DFT results

Crystal; Space group; Case; Theory; Mean atomic volume [Å3/atom]
Ir3CuAl12; Pmm2; pressure: 5 GPa; r²SCAN; 14.7